calcite-type ScBO3 (R-3c), Sn substituting for Sc, 12.5% Sn; GGA-PBEsol; lattice constant a 4.789 Å; lattice constant c 15.36 Å; mean distance from the doped site to its 6 nearest neighbours 2.225 Å; change in volume per atom 1.920 %